DFT results

Task: estimate the PET-OMat-S (machine-learned potential) result for ZnCd2Hg3S3Te3 (Cm, No. 8).
Answer: transverse elastic wave velocity in the polycrystal 1.555 km s⁻¹ and ΘD (elastic) 166.4 K

Task: estimate the SevenNet-l3i5+D3(BJ) (machine-learned potential) result for In2SiGeO7 (Cm).
Answer: transverse elastic wave velocity in the polycrystal 3.094 km s⁻¹ and ΘD (elastic) 442.9 K

Task: estimate the SevenNet-l3i5 (machine-learned potential) result for Ba3Ti2NbO9 (P-3m1, No. 164).
Answer: transverse elastic wave velocity in the polycrystal 3.668 km s⁻¹ and ΘD (elastic) 508.8 K

Task: estimate the PBE result for ScGaBiAlO6 (R3, No. 146).
Answer: transverse elastic wave velocity in the polycrystal 3.277 km s⁻¹ and ΘD (elastic) 485.6 K

Q: What does MACE-MPA-0 (machine-learned potential) give for Zr4MnAl7 (Amm2)?
A: The transverse elastic wave velocity in the polycrystal is 3.821 km s⁻¹ and the ΘD (elastic) is 486.9 K.

Task: estimate the PBE result for Li2NbBiO6 (R3).
Answer: transverse elastic wave velocity in the polycrystal 1.876 km s⁻¹ and ΘD (elastic) 272.2 K

Q: What does PET-OMat-S (machine-learned potential) give for Cs4SnPb3I12 (Pm, No. 6)?
A: The transverse elastic wave velocity in the polycrystal is 0.953 km s⁻¹ and the ΘD (elastic) is 87.02 K.

Task: estimate the PBEsol result for Ba4S3O (Pm-3m, No. 221).
Answer: transverse elastic wave velocity in the polycrystal 2.450 km s⁻¹ and ΘD (elastic) 262.5 K

Task: estimate the PBE result for Li5Zn (P-62m, No. 189).
Answer: transverse elastic wave velocity in the polycrystal 2.339 km s⁻¹ and ΘD (elastic) 300.6 K

Q: What does LDA give for ordered LiBr0.25Cl0.75 (Pm-3m, No. 221)?
A: The transverse elastic wave velocity in the polycrystal is 3.054 km s⁻¹ and the ΘD (elastic) is 397.0 K.

Task: estimate the PBEsol result for YLuScAlO6 (R3, No. 146).
Answer: transverse elastic wave velocity in the polycrystal 3.602 km s⁻¹ and ΘD (elastic) 526.7 K

Task: estimate the GFN1-xTB (tight binding) result for Al6SbP2As3 (P31m).
Answer: transverse elastic wave velocity in the polycrystal 2.877 km s⁻¹ and ΘD (elastic) 342.4 K

Q: What does PET-MAD-S 1.6 (machine-learned potential) give for Au6AsPS6 (R3, No. 146)?
A: The transverse elastic wave velocity in the polycrystal is 1.056 km s⁻¹ and the ΘD (elastic) is 126.2 K.

Q: What does SevenNet-0 (machine-learned potential) give for ordered Hf0.5Zr0.5Mn2 (P63mc, No. 186)?
A: The transverse elastic wave velocity in the polycrystal is 1.533 km s⁻¹ and the ΘD (elastic) is 214.0 K.

Task: estimate the PBEsol result for Ag3NbTe2S2 (Cmm2, No. 35).
Answer: transverse elastic wave velocity in the polycrystal 1.617 km s⁻¹ and ΘD (elastic) 176.2 K

Task: estimate the PET-MAD-S 1.6 (machine-learned potential) result for ordered PbGeTe0.5Se1.5 (Cm, No. 8).
Answer: transverse elastic wave velocity in the polycrystal 1.239 km s⁻¹ and ΘD (elastic) 133.3 K

Q: What does PBEsol give for ZrSnGeSi3N8 (R3m, No. 160)?
A: The transverse elastic wave velocity in the polycrystal is 4.774 km s⁻¹ and the ΘD (elastic) is 726.7 K.

Q: What does PBEsol+U give for HfGeZrTiO8 (P2, No. 3)?
A: The transverse elastic wave velocity in the polycrystal is 3.017 km s⁻¹ and the ΘD (elastic) is 436.1 K.

Q: What does GFN1-xTB (tight binding) give for ordered Sn0.125Ge0.25Si0.625 (Amm2, No. 38)?
A: The transverse elastic wave velocity in the polycrystal is 3.058 km s⁻¹ and the ΘD (elastic) is 355.2 K.

Q: What does PBEsol give for luzonite-type In0.25Ga0.75P?
A: The transverse elastic wave velocity in the polycrystal is 3.249 km s⁻¹ and the ΘD (elastic) is 387.6 K.

Q: What does r²SCAN give for ordered Ba0.5Sr0.5HfO3 (Cmmm, No. 65)?
A: The transverse elastic wave velocity in the polycrystal is 3.621 km s⁻¹ and the ΘD (elastic) is 493.5 K.

Q: What does PET-OMat-S (machine-learned potential) give for ordered Zn0.75Cd0.25As2 (C222, No. 21)?
A: The transverse elastic wave velocity in the polycrystal is 1.994 km s⁻¹ and the ΘD (elastic) is 230.9 K.

Task: estimate the Stillinger-Weber (force field) result for ordered Cd0.75Zn0.25Te0.25Se0.75 (Amm2, No. 38).
Answer: transverse elastic wave velocity in the polycrystal 2.254 km s⁻¹ and ΘD (elastic) 246.4 K

Q: What does PBEsol give for TiCrSi2 (Imm2, No. 44)?
A: The transverse elastic wave velocity in the polycrystal is 4.120 km s⁻¹ and the ΘD (elastic) is 579.5 K.

Task: estimate the PET-OMAD-S (machine-learned potential) result for Pt5Au3 (I4/mmm, No. 139).
Answer: transverse elastic wave velocity in the polycrystal 1.375 km s⁻¹ and ΘD (elastic) 185.6 K

Q: What does MACE-MPA-0 (machine-learned potential) give for Co4PdPtNi8 (P2/m, No. 10)?
A: The transverse elastic wave velocity in the polycrystal is 3.114 km s⁻¹ and the ΘD (elastic) is 454.7 K.

Q: What does revPBE give for ordered Rb0.5K0.5TcO4 (I-4, No. 82)?
A: The transverse elastic wave velocity in the polycrystal is 1.451 km s⁻¹ and the ΘD (elastic) is 174.3 K.

Task: estimate the PBEsol result for SrMgO4 (P21/c, No. 14).
Answer: transverse elastic wave velocity in the polycrystal 3.435 km s⁻¹ and ΘD (elastic) 500.7 K

Q: What does SevenNet-l3i5+D3(BJ) (machine-learned potential) give for GaAl4AsP4 (I-4)?
A: The transverse elastic wave velocity in the polycrystal is 3.607 km s⁻¹ and the ΘD (elastic) is 437.8 K.

Task: estimate the PBEsol result for Sn4S6TeSe (R3m).
Answer: transverse elastic wave velocity in the polycrystal 2.168 km s⁻¹ and ΘD (elastic) 246.0 K

Q: What does PET-MAD-S 1.6 (machine-learned potential) give for ordered PdSbTe0.5Se0.5 (P21, No. 4)?
A: The transverse elastic wave velocity in the polycrystal is 1.927 km s⁻¹ and the ΘD (elastic) is 226.1 K.

Q: What does PET-OMAD-S (machine-learned potential) give for Sc6AlInN8 (P2)?
A: The transverse elastic wave velocity in the polycrystal is 5.279 km s⁻¹ and the ΘD (elastic) is 782.3 K.